tetragonal InN<sub>3</sub>Sc<sub>2</sub> (I4/mmm, #139) ([001] axis strained uniaxially by -1.2%) was studied in PBEsol on HSE06 bands with spin–orbit coupling (remark: doubtful), where its μ<sub>p</sub> at 300 K (isotropic average) equals 154.5 cm²/Vs and its average hole mobility perpendicular to the stress at 300 K equals 228.7 cm²/Vs.
3C-aluminum nitride was studied in PBEsol on HSE06 bands with spin–orbit coupling, where its μ<sub>p</sub> at 300 K (isotropic average) equals 26.30 cm²/Vs. Measurements on AlN (wurtzite, P63mc) find a hole mobility of 14 cm²/(V s) (highest value).
Within PBEsol on HSE06 bands with spin–orbit coupling, rhombohedral B<sub>2</sub>PSb (R3m, #160) (remark: doubtful) is found to have a μ<sub>p</sub> at 300 K (isotropic average) of 2283 cm²/Vs, a basal-plane hole mobility at 300 K of 2949 cm²/Vs, a hole drift mobility μ<sub>p</sub> (∥ c, T = 300 K) of 951.8 cm²/Vs, a hole mobility parallel to the applied stress at 300 K of 951.8 cm²/Vs and an average hole mobility perpendicular to the stress at 300 K of 2949 cm²/Vs.
macedonite (PTO) (-2% (001) biaxial strain) was studied in PBEsol on HSE06 bands with spin–orbit coupling, where its μ<sub>p</sub> at 300 K (isotropic average) equals 65.80 cm²/Vs, its average μ<sub>h</sub> in the strain plane at 300 K equals 81.41 cm²/Vs and its hole drift mobility perpendicular to the plane of strain (T = 300 K) equals 34.57 cm²/Vs.